First-principles data

formula  symmetry  system  method  remark  result
(110) ZnGaON surface  No. 26  outermost layer ZnGaON, subsurface ZnGaON, from the bulk band edges  r²SCAN  -  ionisation energy 6.12 eV
aluminum oxide (Al2O3)  No. 12  interstitial Cr diffusion, θ-phase, neutral, unpaired electrons: 4  r²SCAN  -  migration barrier Em in the [0 1 0] direction 0.09 eV; (2 0 1) in-plane migration barrier (upper bound) 2.52 eV; three-dimensional diffusion barrier (upper limit) 2.58 eV
Mg2AsN3  Cmc21  Mg on As's site, in equilibrium with the phases into which the crystal would decompose  r2SCAN with HSE06 band edges  -  formation energy with the Fermi level at midgap 3.87 eV
KAgO  I4/mmm  Ni on Ag's site  r2SCAN with HSE06 band edges  -  emission bandwidth at 300 K for electron capture by a center of charge +1 0.39 eV
potassium sodium iron oxide (KNa2FeO3)  No. 62  (001) face, outermost layer 2 Na, subsurface O, from the bulk band edges  HSE  -  ionisation energy 2.57 eV
ordered Mg0.5Cd0.5Te  No. 31  Ni at the Mg position (Ni_Mg)  r2SCAN+rVV10 with HSE06 band edges  -  no. of unpaired electrons for defect charge +1 3; no. of unpaired electrons for defect charge 0 2; no. of unpaired electrons for defect charge -1 1
HfSiO4  No. 141  missing Hf atom neighboring antisite Si on the Hf sublattice (V_Hf–Si_Hf)  HSE  -  charge-state transition level (-1/0) referenced to the VBM 1.24 eV; charge-state transition level (-1/0) under the CBM 6.00 eV; charge-state transition level (-2/-1) referenced to the VBM 1.48 eV; charge-state transition level (-2/-1) under the CBM 5.76 eV
SrCoRuO6  P312  (11-20) surface, ending in half a plane of O over half a plane of O and O, from the bulk band edges  HSE  -  electron affinity χ 5.45 eV
zinc indium tin phosphide (ZnIn2SnP4)  No. 121  neutral missing P atom (V_P), phosphorus-rich environment  r²SCAN  -  unrelaxed E_form 2.96 eV; change in total magnetic moment 1 μB
barium indium oxide (BaIn2O4)  No. 14  -  r²SCAN  -  ΔEf -2.15 eV/atom
Tb2Rh3Sn5  Cmc21  (010) surface, ending in Tb over Sn  r²SCAN  -  work function φ 3.41 eV
Zr3SbS8  R-3m  -  r2SCAN+rVV10  -  exfoliation energy 16.0 meV/Å^2; layer exfoliation energy (ΔE_exf) 63 meV atom⁻¹; exfoliation energy relative to a lower-energy bulk stacking 17.0 meV/Å^2; monolayer density of states at the Fermi level 0.14 per eV per atom; single-layer work function Φ 6.09 eV
tantalum hydride (TaH)  No. 66  (111) face, outermost layer H, subsurface 2 Ta  r²SCAN  -  work function φ 4.10 eV
La5NiGa2 intermetallic  No. 55  (110) face, outermost layer a half-occupied layer of Ni, subsurface La  r²SCAN  -  work function φ 2.75 eV
hexagonal GaN  -  Ga self-interstitial neighboring Fe at the Ga position (Ga_i–Fe_Ga)  HSE  Fe_Ga–Ga_i(+2) has rearranged away from the named sites; Fe_Ga–Ga_i(+1) has rearranged away from the named sites  charge-state transition level (+1/+2) referenced to the VBM 1.80 eV; charge-state transition level (+1/+2) under the CBM 1.40 eV
lutetium tin carbide (Lu3SnC)  No. 221  (111) face, outermost layer a half-occupied layer of C, subsurface Lu3Sn  r²SCAN  -  mean of the two principal surface stresses (tension positive) 0.9 N/m